vdW-DF run on L12 Fe3Pd, (111) face, 8.5 Å thin film finished: work function = 4.59 eV
PBEsol run on tetragonal IrPdGe in No. 129 finished: volume = 15.4 Å³ per atom